compound  symmetry  case  functional  estimated depth of the Ce³⁺ 5d level below the conduction band edge [eV]
LuYO2F2  R3m  -  r²SCAN+U, at the ground state's structure  0.85
monoclinic Gd<sub>2</sub>ICl<sub>5</sub>  Pm  -  PBEsol, at the ground state's structure  0.72
KLuZnSe3  Cmcm  -  r²SCAN+U, at the ground state's structure  0.33
Cs2NaGdI6  Fm-3m  -  r²SCAN+U, at the ground state's structure  0.58
orthorhombic SrLaScO<sub>4</sub>  Cmc2<sub>1</sub>  -  PBEsol, at the ground state's structure  0.07
monoclinic Lu<sub>2</sub>Zr<sub>2</sub>O<sub>7</sub>  C2/m  -  r²SCAN+U, at the ground state's structure  0.09
Tl3GdI6  P21/c  -  PBEsol, at the ground state's structure  0.85
La2P4O13  C2221  -  PBEsol, at the ground state's structure  0.87
monoclinic Lu<sub>2</sub>GeO<sub>5</sub>  C2/c  -  r²SCAN+U, at the ground state's structure  -0.20
monoclinic LaPO<sub>4</sub>  -  -  PBEsol, at the ground state's structure  0.97
monoclinic LuYO<sub>2</sub>(O<sub>2</sub>)  Cm  -  r²SCAN+U, at the ground state's structure  0.49
monoclinic Gd<sub>3</sub>(BO<sub>3</sub>)<sub>2</sub>(OH)<sub>3</sub>  Cc  -  r²SCAN+U, at the ground state's structure  0.60
monoclinic KYP<sub>2</sub>O<sub>7</sub>  P2<sub>1</sub>/m  -  r²SCAN+U, at the ground state's structure  1.06
trigonal Sr<sub>2</sub>SF<sub>2</sub>  P-3m1  -  r²SCAN+U, at the ground state's structure  0.83
trigonal BaTa<sub>2</sub>O<sub>6</sub>  P-31m  -  r²SCAN+U, at the ground state's structure  0.78
orthorhombic LaYO3  Pnma  site: Y  r²SCAN+U, at the ground state's structure  0.83
triclinic Sr<sub>3</sub>Ge<sub>2</sub>B<sub>6</sub>O<sub>16</sub>  P-1  -  r²SCAN+U, at the ground state's structure  1.30
trigonal Y<sub>6</sub>MgSi<sub>2</sub>S<sub>14</sub>  P3  -  r²SCAN+U, at the ground state's structure  0.25
monoclinic Na<sub>3</sub>GdI<sub>6</sub>  C2  -  PBEsol, at the ground state's structure  1.04
LaYSiO4(CN2)  P2_1/c, no. 14  -  r²SCAN+U, at the ground state's structure  0.52
monoclinic BaSrSiS<sub>4</sub>  P2<sub>1</sub>/m  -  PBEsol, at the ground state's structure  0.79
tetragonal NaBa<sub>4</sub>Al<sub>2</sub>B<sub>8</sub>O<sub>18</sub>Br<sub>3</sub>  P4<sub>2</sub>nm  -  PBEsol, at the ground state's structure  1.69
monoclinic YAlSe<sub>3</sub>  P2<sub>1</sub>/c  -  r²SCAN+U, at the ground state's structure  0.27
tetragonal LaOBr  P4/nmm  -  r²SCAN+U, at the ground state's structure  0.58